Computed values

MgPd3Au2 [Cmmm, #65] was studied in DFT-r2SCAN, where its average volume of magnesium atoms by Bader partitioning equals 5.4 Å3, its average volume of palladium atoms by Bader partitioning equals 18.0 Å3 and its average volume of gold atoms by Bader partitioning equals 18.2 Å3.

Within r²SCAN+rVV10, C16H30NiO6 [P-1, #2] is found to have a minimum hydrogen–oxygen bond distance d_min of 0.99 angstrom, a minimum hydrogen–carbon bond distance d_min of 1.09 angstrom, a minimum carbon–oxygen bond distance d_min of 1.27 angstrom, a first-neighbor distance r(C–C) of 1.41 angstrom and a minimum nickel–oxygen bond distance d_min of 1.99 angstrom.

Nb4NiRh4 [I4/mmm, #139] was studied in DFT-r2SCAN, where its mean interband ε″ (800–2500 nm) equals 49.

Within r²SCAN+U, CeMoO4Cl [P21/c, #14] is found to have an electron effective mass along c of 1.8 m_0 and an electron mass parallel to the b-axis of 5.8 m_0.

Within DFT-r2SCAN, Ti5Ga3Al [P63/mcm] is found to have a net magnetization of 0.0 μB/atom.

Within DFT-r2SCAN, Pd2Ag2Ga7 [C2/m] is found to have a minimum palladium–gallium bond distance d_min of 2.49 angstrom and a minimum silver–gallium bond distance d_min of 2.77 angstrom.

Within r²SCAN+rVV10, C8H6BrN [P-1] is found to have an energy separation ΔE to the next valence band of 0.07 eV.

Nb4SiSb2 [I4/mcm] was studied in DFT-r2SCAN, where its L* value equals 78, its CIELAB a* (+ red, − green) equals -2, its CIELAB b* equals 4 and its C* value in CIELAB color space equals 4.